monoclinic Cu2CdSiS3Se(010) [No. 8] (7.7 Å film) was studied in HISS, where its calculated VBM–CBM gap equals 3.13 eV.
Si2SO3 [C2] was studied in DD-RSH-CAM, where its calculated VBM–CBM gap equals 7.99 eV.
Within DFT-HSE06, monoclinic La-Pd-Ag compound La4Pd2Ag5(100) [No. 10] (14.8 Å film) is found to have a calculated VBM–CBM gap of 0.00 eV.
Within DFT-HSE06, a (110) film of CaYPt2 (about 10 Å thick (on the ordered crystal's own axes)) is found to have a calculated VBM–CBM gap of 0.00 eV.
Within DFT-HSE06, monoclinic KFeCl3 (potassium iron chloride) [No. 12] is found to have a calculated VBM–CBM gap of 2.59 eV.
orthorhombic Sc-Au-Ga compound Sc6Au5Ga [No. 65] was studied in DFT-HSE06, where its calculated VBM–CBM gap equals 0.00 eV.
Within WC, the (100) face of tetragonal Hf3Si (hafnium silicide) [No. 139] (8.2 Å film) is found to have a calculated VBM–CBM gap of 0.00 eV.
Within DFT-HSE06, monoclinic Ba2RuO2Se2(010) [No. 12] (10.0 Å film) is found to have a calculated VBM–CBM gap of 0.71 eV.
Within rVV10, tetragonal Ca-Nb-Rh compound CaNbRh2(110) [No. 123] (11.1 Å film) is found to have a calculated VBM–CBM gap of 0.00 eV.
Within HSEsol, a two-dimensional crystal of rhombohedral TaBSe [No. 166] (2 layers) is found to have a calculated VBM–CBM gap of 0.00 eV.
Within rev-vdW-DF2, a two-dimensional crystal of monoclinic At2Br [No. 5] (3 layers) is found to have a calculated VBM–CBM gap of 0.84 eV.
Within DFT-HSE06, the (10-11) face of rhombohedral Ag2ZrCl6 (silver zirconium chloride) [No. 148] (10.9 Å film) is found to have a calculated VBM–CBM gap of 3.77 eV.
A two-dimensional crystal of triclinic PdSe6I2 [No. 2] (2 layers) was studied in HSE03, where its calculated VBM–CBM gap equals 1.71 eV.
orthorhombic ordered Ta0.5Nb0.5Au(010) [No. 35] (4.2 Å film) was studied in optB88-vdW, where its calculated VBM–CBM gap equals 0.00 eV.
The (001) surface of TiTaSn [I4/mmm] (14.6 Å film) was studied in rVV10, where its calculated VBM–CBM gap equals 0.00 eV.
tetragonal Hf-Ir-Au compound Hf4IrAu(110) [No. 123] (4.6 Å film) was studied in r2SCAN+D3(BJ), where its calculated VBM–CBM gap equals 0.00 eV.